Simulation summary

| Compound | System | Method | Remark | Transition-state energy (relative to the separated reactants) [eV] | Activation barrier (from the adsorbed state) [eV] | Shift of the transition-state energy by the inhibitor (inhibited less uninhibited surface, each at its best site) [eV] |
|---|---|---|---|---|---|---|
| non-crystalline SiO₂ with 4.1 surface OH groups per square nanometer | reaction O-H* + Mo(PhEt)2 → O-Mo(PhEt)(PhEt·H)* (Mo(PhEt)2 = bis(ethylbenzene)molybdenum) at a full inhibitor layer of trimethoxy(propyl)silane (bound by Si(nPr)(OMe)3 + H* → SiC5H13O2* + CH4O; 2.8 per nm²), in-plane cell area 1.45 nm² | r²SCAN+rVV10 | not checked against measurements; an unconfirmed saddle; one patch of a glass that a learned potential made; the slab has a lower form | 3.35 | 4.07 | 3.45 |